Simulation summary

With r²SCAN+rVV10, we obtain for the reaction O-H* + TiCl4 → O-TiCl3* + HCl on model SiOCH: methylated a-SiO2, 2.8 Si-CH3 nm⁻², 1.4 OH nm⁻² (A = 1.45 nm² per cell) (remark: one patch of a glass that a learned potential made; the slab may have a lower form) a d_TS(H–Cl) of the bond formed in the reaction of 1.49 Å, a d_TS(Ti–O) of the bond formed in the reaction of 1.92 Å, a d_TS(O–H) of the bond cleaved in the reaction of 1.27 Å, a d_TS(Ti–Cl) of the bond cleaved in the reaction of 2.70 Å, a lower bound on the saddle-point imaginary frequency of 616 1/cm and a zero-point correction to the activation energy measured from the separated reactants of -0.12 eV.